Simulation summary

| Crystal | Method | Remark | Result |
|---|---|---|---|
| Cl_O defect in a-Ga-Zn-O (Ga/Zn = 2/1) | HSE06 | a learned potential made the glass; not checked against measurements | site-to-site standard deviation of the oxygen vacancy filling energy (from ½Cl2, charge 0 → +1, E_F at the conduction band minimum) 0.38 eV; site-to-site standard deviation of the oxygen vacancy filling energy (from ½Cl2, charge +2 → +1, E_F at the conduction band minimum) 0.20 eV |
| Cl on O's site in amorphous In-Ga-Zn oxide (In:Ga:Zn = 4:2:3) | HSE06 (relaxed in HSE06) | a learned potential made the glass; not checked against measurements | site-to-site standard deviation of the oxygen vacancy filling energy (from ½Cl2, charge +2 → +1, E_F at the conduction band minimum) 0.51 eV |